First-principles data

Task: estimate the r2SCAN result for Ba₃AsI₃ (P2₁/m).
Answer: crystal density 4.34 g/cm^3, decomposition energy (negative if stable) 13 meV per atom and cohesive energy (E_coh) 3.71 eV per atom

Q: What does r2SCAN give for Pt₂BeAl₂ (P3̄m1)?
A: The crystal density is 10.23 g/cm^3, the decomposition energy (negative if stable) is 55 meV per atom, the cohesive energy (E_coh) is 5.37 eV per atom and the density of states at the Fermi level is 0.27 per eV per atom.

Q: What does r2SCAN give for Hf2Ta5Co6 (R-3m)?
A: The crystal density is 14.32 g/cm^3, the decomposition energy (negative if stable) is 95 meV per atom, the cohesive energy (E_coh) is 6.39 eV per atom and the density of states at the Fermi level is 0.79 per eV per atom.

Q: What does r2SCAN give for Sn₅N₂Se₁₀ (I4̄)?
A: The crystal density is 3.38 g/cm^3, the decomposition energy (negative if stable) is 57 meV per atom and the cohesive energy (E_coh) is 3.33 eV per atom.

Task: estimate the r2SCAN result for GdPb₈Ge (Cmcm).
Answer: crystal density 10.61 g/cm^3, decomposition energy (negative if stable) 34 meV per atom, cohesive energy (E_coh) 3.19 eV per atom and density of states at the Fermi level 0.51 per eV per atom

Q: What does r2SCAN give for CsKHg₂F₆ (P6₃/mmc)?
A: The crystal density is 5.78 g/cm^3, the decomposition energy (negative if stable) is 73 meV per atom and the cohesive energy (E_coh) is 2.89 eV per atom.

Task: estimate the r2SCAN result for La₂SbAsTe (P4/nmm).
Answer: crystal density 6.34 g/cm^3, decomposition energy (negative if stable) 75 meV per atom, cohesive energy (E_coh) 4.66 eV per atom and density of states at the Fermi level 0.187 per eV per atom

As measured, SiO2 (P3221) has a density of 2.65 g/cm³ (β-quartz (low-temperature, trigonal), 298 K) and a cohesive energy of 6.3861 eV per atom (α-quartz, 0 K).
Q: What does r2SCAN give for α-quartz SiO2 (P3221)?
A: The crystal density is 2.64 g/cm^3 and the cohesive energy (E_coh) is 6.47 eV per atom.